First-principles data

orthorhombic MnZnCl4 in Fdd2, orthorhombic was studied in r2SCAN+U+rVV10, where its net magnetic moment equals 0.00 μB/atom.